Simulation summary

1. Ga2 N1 P1 in #160, neutral interstitial hydrogen atom, calculated in a cell of 28 atoms: PBEsol+D3 (remark: doubtful) average DOS within approximately ±0.4 eV of the Fermi level 0.100 states/eV per atom
2. Co1 Ga5 Y1 in #123, zirconium at the yttrium position, site fraction 1/4: WC average DOS within approximately ±0.4 eV of the Fermi level 0.347 states/eV per atom
3. Al2 Ru2 Ta1 Ti1 in #25, cobalt at the ruthenium position (next to 4 Al and 4 Ti), doped with 25% cobalt: DFT-PBEsol average DOS within approximately ±0.4 eV of the Fermi level 0.590 states/eV per atom
4. VCo2Al in Fm-3m, neutral V vacancy, 32-atom cell: DFT-PBEsol average DOS within approximately ±0.4 eV of the Fermi level 0.753 states/eV per atom, cell spin magnetic moment 10.94 μ_B, maximum local spin moment 0.769 μ_B
5. C1 Si5 in #187: AM05 average DOS within approximately ±0.4 eV of the Fermi level 0.145 states/eV per atom
6. Ag1 In1 S1 Se1 in #160, arsenic at the sulfur position, site fraction 1/7: DFT-PBE (remark: doubtful) average DOS within approximately ±0.4 eV of the Fermi level 0.286 states/eV per atom
7. Cu7Zn in P2/m, Fe substituting for Cu (site 1 of 5), 1 in 28: DFT-PBEsol average DOS within approximately ±0.4 eV of the Fermi level 0.365 states/eV per atom, spin polarisation in the vicinity of the Fermi level -14.28 %, cell spin magnetic moment 2.248 μ_B, maximum local spin moment 2.301 μ_B
8. Hf2 N6 Ta1 Zr3 in #156: DFT-r2SCAN average DOS within approximately ±0.4 eV of the Fermi level 0.274 states/eV per atom
9. W2Pt3Au3 in P4mm: DFT-PBE average DOS within approximately ±0.4 eV of the Fermi level 1.411 states/eV per atom
10. Ru2PSb in Pmn21, Se substituting for P, 25% Se: DFT-r2SCAN (remark: doubtful: the average over energy may be far from the value at the Fermi level itself, and can even change the other way) average DOS within approximately ±0.4 eV of the Fermi level 0.557 states/eV per atom
11. Mg4Ag5Cd in P4/mmm, In substituting for Mg (site 1 of 2), 12.5% In: DFT-r2SCAN average DOS within approximately ±0.4 eV of the Fermi level 0.251 states/eV per atom
12. MoN in P63/mmc, neutral Mo vacancy (site 2 of 2), 32-atom cell: DFT-PBE average DOS within approximately ±0.4 eV of the Fermi level 0.386 states/eV per atom
13. Nb1 S3 Se1 W1 in #156, neutral interstitial hydrogen atom, calculated in a cell of 24 atoms: DFT-r2SCAN average DOS within approximately ±0.4 eV of the Fermi level 0.277 states/eV per atom
14. Sr2ZrRuO6 in P4/mmm: DFT (LDA) average DOS within approximately ±0.4 eV of the Fermi level 0.415 states/eV per atom, spin polarisation in the vicinity of the Fermi level -2.11 %, maximum local spin moment 0.292 μ_B
15. CuAl7 in P2/m, neutral C interstitial, 32-atom cell: DFT-PBEsol average DOS within approximately ±0.4 eV of the Fermi level 0.387 states/eV per atom
16. rock-salt TiN in Fm-3m, neutral Ti vacancy, 32-atom cell: DFT (LDA) average DOS within approximately ±0.4 eV of the Fermi level 0.418 states/eV per atom
17. C1 Ge1 Si2 in #160, aluminum at the silicon position (next to 1 Ge and 3 Si), site fraction 1/14: GFN1-xTB (tight binding) average DOS within approximately ±0.4 eV of the Fermi level 0.239 states/eV per atom
18. C2 Ta1 Zr1 in #166, nitrogen at the carbon position, site fraction 1/14: RPBE average DOS within approximately ±0.4 eV of the Fermi level 0.276 states/eV per atom
19. Al1 Ru3 Si1 Y1 in #187: DFT-PBE average DOS within approximately ±0.4 eV of the Fermi level 0.931 states/eV per atom
20. ordered Ta1.5Nb1.5CN2 in #8: DFT-PBE average DOS within approximately ±0.4 eV of the Fermi level 0.246 states/eV per atom, mixing enthalpy with respect to Amm2 Ta3CN2 and Amm2 Nb3CN2 -0.539 meV atom⁻¹
21. Ga3 Pt5 in #65, neutral platinum vacancy (next to 6 Ga and 7 Pt), calculated in a cell of 32 atoms: DFT-PBEsol average DOS within approximately ±0.4 eV of the Fermi level 0.309 states/eV per atom
22. Al6 As1 N1 Sb4 in #156: DFT-PBE average DOS within approximately ±0.4 eV of the Fermi level 0.121 states/eV per atom
23. TiZrN2 in P4/mmm, neutral N vacancy (next to 2 Ti and 4 Zr), 32-atom cell: DFT-PBEsol average DOS within approximately ±0.4 eV of the Fermi level 0.426 states/eV per atom
24. WB4 in Immm, Mo substituting for W, under +1.5% of biaxial strain in the (001) plane, 1 in 6: DFT-PBE average DOS within approximately ±0.4 eV of the Fermi level 0.107 states/eV per atom
25. C1 Ge3 Si4 in #215, aluminum at the silicon position, site fraction 1/16: DFT (LDA) (remark: doubtful) average DOS within approximately ±0.4 eV of the Fermi level 0.161 states/eV per atom
26. ordered W0.5Mo0.5Si2 in #11, neutral tungsten vacancy, calculated in a cell of 24 atoms: DFT-PBE average DOS within approximately ±0.4 eV of the Fermi level 0.118 states/eV per atom
27. Li4Mg2PbSn in R-3m: MS2 average DOS within approximately ±0.4 eV of the Fermi level 0.224 states/eV per atom
28. Pt1 S1 Se3 Sn1 in #156, neutral interstitial lithium atom, calculated in a cell of 24 atoms: optB88-vdW average DOS within approximately ±0.4 eV of the Fermi level 0.221 states/eV per atom
29. tantalum diselenide, two-dimensional crystal: DFT-r2SCAN average DOS within approximately ±0.4 eV of the Fermi level 0.483 states/eV per atom
30. C5 Ta2 Ti2 V1 in #166, lead at the tantalum position, doped with 16.7% lead: DFT-PBEsol average DOS within approximately ±0.4 eV of the Fermi level 0.341 states/eV per atom
31. Au1 Pd1 in #129: DFT-PBE (remark: doubtful) average DOS within approximately ±0.4 eV of the Fermi level 0.777 states/eV per atom
32. BaNi2P4 in I4/mmm, neutral Ni vacancy, 28-atom cell: DFT-PBE average DOS within approximately ±0.4 eV of the Fermi level 0.366 states/eV per atom